Compound; Space group; Case; experiment; Method; Remark; Calculated bandgap energy [eV]
(100)-oriented TiHfSi₂ surface; No. 31; 5.5 Å thick film; -; DFT-PBEsol; -; 0.0
(010)-oriented TiZrS₄ surface; No. 11; 7.3 Å thick film; -; DFT-PBE; -; 1.0
ZrHfO₄; No. 59; -; -; HSE06@PBE; -; 6.2
ScNbSi2; Pmn21; (100) surface, 3.7 Å film; -; DFT-PBEsol; doubtful: the gap is so narrow that the bands may be crossed or inverted; 0.0
β-Si₃N₄; No. 176; -; Si3N4 (amorphous): band gap = 5.0 eV (298 K); PBEsol+D3(BJ); -; 4.0
MoGe2; -; (001) film, about 8 Å thick, with Al for the outermost Ge; -; DFT-PBE; -; 0.0
(11-20)-oriented SnPbSTe surface; No. 160; 8.8 Å thick film; -; DFT-r2SCAN; -; 1.2
Ta₂WNbS₆Se₂; No. 6; -; -; DFT (LDA); -; 0.0
(11-20)-oriented SnCdPAs surface; No. 160; 6.4 Å thick film; -; optB88-vdW; -; 0.0
TiSi; -; (010) film, about 8 Å thick, with Nb for the outermost Ti; -; PW91; -; 0.0
(11-20)-oriented HgCdSSe surface; No. 160; 6.4 Å thick film; -; DFT-r2SCAN; -; 1.4
GaN; -; (110) film, about 11 Å thick, with Al for the outermost Ga; -; PBE0@PBE; -; 3.7